Simulation summary

## two-atom system of uncharged Mg and Pb in free space, lowest-energy state found, with respect to the isolated atoms
scalar-relativistic r²SCAN results
remark: not checked against measurements
interatomic potential energy U(r) at r = 0.6 Å: 830.0 eV
interatomic potential energy U(r) at r = 0.7 Å: 499.3 eV
interatomic potential energy U(r) at r = 0.8 Å: 316.0 eV
interatomic potential energy U(r) at r = 0.9 Å: 203.5 eV

## two-atom system of uncharged V and Pt in free space, lowest-energy state found, with respect to the isolated atoms
scalar-relativistic ωB97M-V results
remark: not checked against measurements
interatomic potential energy U(r) at r = 0.3 Å: 9979.0 eV
interatomic potential energy U(r) at r = 0.35 Å: 6659.4 eV
interatomic potential energy U(r) at r = 0.4 Å: 4542.9 eV
interatomic potential energy U(r) at r = 0.45 Å: 3184.9 eV
interatomic potential energy U(r) at r = 0.5 Å: 2297.9 eV
interatomic potential energy U(r) at r = 0.6 Å: 1264.6 eV

## two-atom system of uncharged Ti and Co in free space, lowest-energy state found, with respect to the isolated atoms
scalar-relativistic ωB97M-V results
remark: not checked against measurements
interatomic potential energy U(r) at r = 1.1 Å: 30.21 eV
interatomic potential energy U(r) at r = 1.2 Å: 16.22 eV
interatomic potential energy U(r) at r = 1.3 Å: 8.106 eV
interatomic potential energy U(r) at r = 1.4 Å: 3.649 eV
interatomic potential energy U(r) at r = 1.5 Å: 1.347 eV
interatomic potential energy U(r) at r = 1.6 Å: 0.298 eV

## two-atom system of uncharged Mg and Co in free space, lowest-energy state found, with respect to the isolated atoms
scalar-relativistic PBE0 results
remark: not checked against measurements
interatomic potential energy U(r) at r = 0.15 Å: 10952.3 eV
interatomic potential energy U(r) at r = 0.2 Å: 6246.5 eV
interatomic potential energy U(r) at r = 0.25 Å: 3964.9 eV
interatomic potential energy U(r) at r = 0.3 Å: 2641.6 eV
interatomic potential energy U(r) at r = 0.35 Å: 1774.4 eV
interatomic potential energy U(r) at r = 0.4 Å: 1227.1 eV

## two-atom system of uncharged Si and P in free space, lowest-energy state found, with respect to the isolated atoms
scalar-relativistic r²SCAN results
remark: not checked against measurements
interatomic potential energy U(r) at r = 0.9 Å: 83.39 eV
interatomic potential energy U(r) at r = 1 Å: 56.48 eV
interatomic potential energy U(r) at r = 1.1 Å: 37.86 eV
interatomic potential energy U(r) at r = 1.2 Å: 24.32 eV
interatomic potential energy U(r) at r = 1.3 Å: 14.44 eV
interatomic potential energy U(r) at r = 1.4 Å: 7.465 eV

## two-atom system of uncharged Zr and Xe in free space, lowest-energy state found, with respect to the isolated atoms
scalar-relativistic Hartree-Fock results
remark: not checked against measurements
interatomic potential energy U(r) at r = 0.8 Å: 644.3 eV
interatomic potential energy U(r) at r = 0.9 Å: 417.4 eV
interatomic potential energy U(r) at r = 1 Å: 282.8 eV
interatomic potential energy U(r) at r = 1.1 Å: 196.3 eV
interatomic potential energy U(r) at r = 1.2 Å: 137.9 eV
interatomic potential energy U(r) at r = 1.3 Å: 97.74 eV

## two-atom system of uncharged In and La in free space, lowest-energy state found, with respect to the isolated atoms
scalar-relativistic Hartree-Fock results
remark: not checked against measurements
interatomic potential energy U(r) at r = 2.4 Å: 1.803 eV
interatomic potential energy U(r) at r = 2.6 Å: 0.369 eV
interatomic potential energy U(r) at r = 2.8 Å: -0.310 eV

## two-atom system of uncharged H and Ga in free space, lowest-energy state found, with respect to the isolated atoms
scalar-relativistic ωB97M-V results
remark: not checked against measurements
interatomic potential energy U(r) at r = 1.2 Å: -0.856 eV
interatomic potential energy U(r) at r = 1.3 Å: -1.879 eV

## two-atom system of uncharged Si and Nb in free space, lowest-energy state found, with respect to the isolated atoms
scalar-relativistic LDA results
remark: not checked against measurements
interatomic potential energy U(r) at r = 0.2 Å: 10537.7 eV
interatomic potential energy U(r) at r = 0.25 Å: 6458.3 eV
interatomic potential energy U(r) at r = 0.3 Å: 4208.9 eV
interatomic potential energy U(r) at r = 0.35 Å: 2901.0 eV
interatomic potential energy U(r) at r = 0.4 Å: 2088.9 eV
interatomic potential energy U(r) at r = 0.45 Å: 1525.7 eV

## an isolated pair of neutral Se and Ir atoms, lowest electronic state found, relative to the separate atoms
scalar-relativistic LDA results
remark: not checked against measurements
interatomic potential energy U(r) at r = 0.8 Å: 534.0 eV
interatomic potential energy U(r) at r = 0.9 Å: 326.8 eV
interatomic potential energy U(r) at r = 1 Å: 201.8 eV

## two-atom system of uncharged Co and Au in free space, lowest-energy state found, with respect to the isolated atoms
scalar-relativistic ωB97M-V results
remark: not checked against measurements
interatomic potential energy U(r) at r = 0.35 Å: 7589.7 eV
interatomic potential energy U(r) at r = 0.4 Å: 5146.5 eV
interatomic potential energy U(r) at r = 0.45 Å: 3616.7 eV
interatomic potential energy U(r) at r = 0.5 Å: 2608.5 eV
interatomic potential energy U(r) at r = 0.6 Å: 1394.2 eV
interatomic potential energy U(r) at r = 0.7 Å: 762.1 eV

## two-atom system of uncharged N and Kr in free space, lowest-energy state found, with respect to the isolated atoms
scalar-relativistic PBE0 results
remark: not checked against measurements
interatomic potential energy U(r) at r = 0.9 Å: 74.34 eV
interatomic potential energy U(r) at r = 1 Å: 44.95 eV
interatomic potential energy U(r) at r = 1.1 Å: 27.37 eV
interatomic potential energy U(r) at r = 1.2 Å: 16.94 eV
interatomic potential energy U(r) at r = 1.3 Å: 10.77 eV
interatomic potential energy U(r) at r = 1.4 Å: 7.137 eV

## two-atom system of uncharged In and Hf in free space, lowest-energy state found, with respect to the isolated atoms
scalar-relativistic PBE0 results
remark: not checked against measurements
interatomic potential energy U(r) at r = 0.9 Å: 418.2 eV
interatomic potential energy U(r) at r = 1 Å: 262.2 eV

## two-atom system of uncharged Mn and Os in free space, lowest-energy state found, with respect to the isolated atoms
scalar-relativistic PBE0 results
remark: not checked against measurements
interatomic potential energy U(r) at r = 0.7 Å: 697.6 eV
interatomic potential energy U(r) at r = 0.8 Å: 389.6 eV
interatomic potential energy U(r) at r = 0.9 Å: 224.0 eV

## two-atom system of uncharged Ca and Hg in free space, lowest-energy state found, with respect to the isolated atoms
scalar-relativistic ωB97M-V results
remark: not checked against measurements
interatomic potential energy U(r) at r = 0.7 Å: 719.1 eV
interatomic potential energy U(r) at r = 0.8 Å: 429.8 eV
interatomic potential energy U(r) at r = 0.9 Å: 266.9 eV
interatomic potential energy U(r) at r = 1 Å: 171.7 eV
interatomic potential energy U(r) at r = 1.1 Å: 113.4 eV
interatomic potential energy U(r) at r = 1.2 Å: 76.31 eV

## two-atom system of uncharged Br and Tc in free space, lowest-energy state found, with respect to the isolated atoms
scalar-relativistic CCSD(T) results
remark: not checked against measurements
interatomic potential energy U(r) at r = 1.6 Å: 10.79 eV
interatomic potential energy U(r) at r = 1.8 Å: 2.157 eV
interatomic potential energy U(r) at r = 2 Å: -1.395 eV